r2SCAN+rVV10 gives Cs2HgOH (P21/m) a Cs 5p orbital occupancy per atom of 5.9, a normalized first moment of the occupied Cs 5p projected density of states about E_F of -10.41 eV, a Hg 5d orbital occupancy per atom of 10, a normalized first moment of the occupied Hg 5d projected density of states about E_F of -7.83 eV, an O 2p orbital occupancy per atom of 5.2 and a normalized first moment of the occupied O 2p projected density of states about E_F of -4.49 eV.

r2SCAN gives zirconium vanadium selenide (Zr2VSe4) (C2/m) a Zr 4d orbital occupancy per atom of 3.0, a V 3d orbital occupancy per atom of 3.8, a normalized first moment of the occupied V 3d projected density of states about E_F of -2.02 eV, a Se 4p orbital occupancy per atom of 4.6 and a normalized first moment of the occupied Se 4p projected density of states about E_F of -4.20 eV.

r2SCAN predicts that manganese nickel silicide (MnNi4Si) (C2/m) has a Mn 3d orbital occupancy per atom of 5.7, a normalized first moment of the occupied Mn 3d projected density of states about E_F of -2.97 eV, a Ni 3d orbital occupancy per atom of 8.9, a normalized first moment of the occupied Ni 3d projected density of states about E_F of -2.11 eV, a Si 3p orbital occupancy per atom of 3.2 and a normalized first moment of the occupied Si 3p projected density of states about E_F of -4.93 eV.

r2SCAN predicts that yttrium indium silicide (Y11In6Si4) (I4/mmm) has a Si 3p orbital occupancy per atom of 3.2 and a normalized first moment of the occupied Si 3p projected density of states about E_F of -1.90 eV.

r2SCAN gives lanthanum germanide (La2Ge3) (Immm) a Ge 4p orbital occupancy per atom of 2.7 and a normalized first moment of the occupied Ge 4p projected density of states about E_F of -2.25 eV.

r2SCAN predicts that intermetallic Pd12AlBi3 (P4/mmm) has a Pd 4d orbital occupancy per atom of 9.3, a normalized first moment of the occupied Pd 4d projected density of states about E_F of -3.00 eV, an Al 3p orbital occupancy per atom of 1.9, a normalized first moment of the occupied Al 3p projected density of states about E_F of -4.19 eV, a Bi 6s orbital occupancy per atom of 1.7 and a normalized first moment of the occupied Bi 6s projected density of states about E_F of -11.52 eV.

r2SCAN gives intermetallic YPd2Sn2 (I4/mmm) a Sn 5p orbital occupancy per atom of 2.9 and a normalized first moment of the occupied Sn 5p projected density of states about E_F of -3.14 eV.

r2SCAN predicts that intermetallic TiCuAl (Cmcm) has a Ti 3d orbital occupancy per atom of 3.0, a normalized first moment of the occupied Ti 3d projected density of states about E_F of -1.79 eV, a Cu 3d orbital occupancy per atom of 9.7, a normalized first moment of the occupied Cu 3d projected density of states about E_F of -3.89 eV, an Al 3p orbital occupancy per atom of 2.7 and a normalized first moment of the occupied Al 3p projected density of states about E_F of -3.32 eV.

r2SCAN predicts that strontium rhodium zinc germanide (Sr2RhZn3Ge4) (P-4m2) has a Rh 4d orbital occupancy per atom of 8.5, a normalized first moment of the occupied Rh 4d projected density of states about E_F of -2.29 eV, a Zn 3d orbital occupancy per atom of 9.9, a normalized first moment of the occupied Zn 3d projected density of states about E_F of -7.74 eV, a Ge 4s orbital occupancy per atom of 1.7 and a normalized first moment of the occupied Ge 4s projected density of states about E_F of -8.63 eV.

r2SCAN gives ytterbium ruthenium oxide (YbRu2O6) (P-31m) an O 2p orbital occupancy per atom of 4.8 and a normalized first moment of the occupied O 2p projected density of states about the VBM of -4.07 eV.

r2SCAN+rVV10 predicts that Rb(NH3)2I (C2/c) has an I 5p orbital occupancy per atom of 5.7 and a normalized first moment of the occupied I 5p projected density of states about the VBM of -0.35 eV.

r2SCAN predicts that ytterbium palladium gold silicide (Yb2Pd3AuSi4) (P-4m2) has an Yb 5d orbital occupancy per atom of 1.9, a normalized first moment of the occupied Yb 5d projected density of states about E_F of -3.90 eV, an Yb 4f orbital occupancy per atom of 13.7, a normalized first moment of the occupied Yb 4f projected density of states about E_F of -0.33 eV, a Pd 4d orbital occupancy per atom of 9.3 and a normalized first moment of the occupied Pd 4d projected density of states about E_F of -3.86 eV.

r2SCAN predicts that intermetallic Fe2Pd4Au3 (C2/m) has a Fe 3d orbital occupancy per atom of 6.4, a normalized first moment of the occupied Fe 3d projected density of states about E_F of -3.62 eV, a Pd 4d orbital occupancy per atom of 9.4, a normalized first moment of the occupied Pd 4d projected density of states about E_F of -2.75 eV, an Au 5d orbital occupancy per atom of 9.7 and a normalized first moment of the occupied Au 5d projected density of states about E_F of -4.61 eV.

r2SCAN gives yttrium platinum zinc germanide (Y2Pt4ZnGe3) (P-4m2) a Ge 4s orbital occupancy per atom of 1.4, a normalized first moment of the occupied Ge 4s projected density of states about E_F of -9.66 eV, a Ge 4p orbital occupancy per atom of 3.0 and a normalized first moment of the occupied Ge 4p projected density of states about E_F of -4.11 eV.

r2SCAN+U predicts that BiCuTeO6 (P42nm) has a Bi 6s orbital occupancy per atom of 1.4, a normalized first moment of the occupied Bi 6s projected density of states about E_F of -8.99 eV, a Bi 6p orbital occupancy per atom of 1.1, a normalized first moment of the occupied Bi 6p projected density of states about E_F of -5.39 eV, a Cu 3d orbital occupancy per atom of 9.2 and a normalized first moment of the occupied Cu 3d projected density of states about E_F of -4.31 eV.

r2SCAN gives Y3Au7Ga4 (C2/m) a Ga 4p orbital occupancy per atom of 2.6 and a normalized first moment of the occupied Ga 4p projected density of states about E_F of -3.36 eV.

r2SCAN+rVV10 gives BaCu2Te2Se6 (P-1) a Ba 5p orbital occupancy per atom of 6.0, a normalized first moment of the occupied Ba 5p projected density of states about the VBM of -13.26 eV, a Cu 3d orbital occupancy per atom of 9.5, a normalized first moment of the occupied Cu 3d projected density of states about the VBM of -3.21 eV, a Te 5s orbital occupancy per atom of 1.9 and a normalized first moment of the occupied Te 5s projected density of states about the VBM of -11.29 eV.

r2SCAN gives intermetallic Ba2Pt6GaAl (R-3m) a Ga 4p orbital occupancy per atom of 2.4, a normalized first moment of the occupied Ga 4p projected density of states about E_F of -3.59 eV, an Al 3p orbital occupancy per atom of 2.3 and a normalized first moment of the occupied Al 3p projected density of states about E_F of -3.29 eV.

r2SCAN+rVV10 predicts that silver bismuth aluminum selenide (Ag2BiAlSe4) (Pmn21) has a Se 4p orbital occupancy per atom of 4.7 and a normalized first moment of the occupied Se 4p projected density of states about the VBM of -2.69 eV.

r2SCAN+U+rVV10 gives titanium(III) oxyfluoride (Pmmn) a Ti 3d orbital occupancy per atom of 2.0, a normalized first moment of the occupied Ti 3d projected density of states about the VBM of -3.28 eV, an O 2p orbital occupancy per atom of 5.0, a normalized first moment of the occupied O 2p projected density of states about the VBM of -4.86 eV, a F 2p orbital occupancy per atom of 5.6 and a normalized first moment of the occupied F 2p projected density of states about the VBM of -6.10 eV.

r2SCAN+rVV10 predicts that C7H5N3O (P21/c) has a N 2p orbital occupancy per atom of 3.3 and a normalized first moment of the occupied N 2p projected density of states about the VBM of -3.80 eV.

r2SCAN predicts that lanthanum platinum germanide (LaPt2Ge2) (P21/m) has a La 5d orbital occupancy per atom of 2.1, a normalized first moment of the occupied La 5d projected density of states about E_F of -2.87 eV, a La 4f orbital occupancy per atom of 0.2, a normalized first moment of the occupied La 4f projected density of states about E_F of -2.22 eV, a Pt 5d orbital occupancy per atom of 8.9 and a normalized first moment of the occupied Pt 5d projected density of states about E_F of -3.88 eV.

r2SCAN predicts that LaPoF (P63/mmc) has a F 2p orbital occupancy per atom of 5.5 and a normalized first moment of the occupied F 2p projected density of states about the VBM of -6.13 eV.

r2SCAN gives intermetallic Ba2Pd2Ag (C2/c) a Ba 5p orbital occupancy per atom of 6.0, a normalized first moment of the occupied Ba 5p projected density of states about E_F of -14.13 eV, a Pd 4d orbital occupancy per atom of 9.6, a normalized first moment of the occupied Pd 4d projected density of states about E_F of -2.70 eV, an Ag 4d orbital occupancy per atom of 9.9 and a normalized first moment of the occupied Ag 4d projected density of states about E_F of -4.96 eV.